{"compound": "amorphous SiO2 surface with an OH density of 4.1 nm⁻²", "system": "MoOCl4 adsorbed on a full inhibitor layer of acetic acid (bound by AcOH + OH* → C2H3O2* + H2O; 3.4 per nm²), supercell area of 1.45 nm²", "method": "rev-vdW-DF2//r2SCAN+rVV10", "remark": "not checked against measurements; one patch of a glass that a learned potential made; the slab has a lower form", "molecular adsorption energy (negative if bound) [eV]": -0.85}
{"compound": "NH2/NH-terminated amorphous Si3N4 (4.3 NH2/nm², 4.3 NH/nm²)", "system": "dimethylbis(methylcyclopentadienyl)hafnium adsorbed on a full inhibitor layer of acetylacetone (enol) (bound by Hacac + NH2* → C5H7O2* + NH3; 3.4 per nm²), less one molecule per cell,, supercell area of 1.16 nm²", "method": "optB88-vdW//r2SCAN+rVV10", "remark": "not checked against measurements; one patch of a glass that a learned potential made; the slab has a lower form", "molecular adsorption energy (negative if bound) [eV]": -1.17}